Calculated properties

Calculations on the reaction H2Se(g) → SeH* + H* (dissociative adsorption) at neighbouring atoms of two dimers in one row (bare Ge and bare Ge) on clean Ge(001) 2×1 (2.56 nm² surface cell) with r2SCAN+rVV10 yield a TS distance between the Se and Ge atoms that become bonded of 2.56 Å, a TS distance between the H and Ge atoms that become bonded of 1.98 Å, a R(Se-H) in the transition-state geometry, bond broken of 1.70 Å and a lower bound on ν<sub>imag</sub> at the transition state of 228 cm^-1.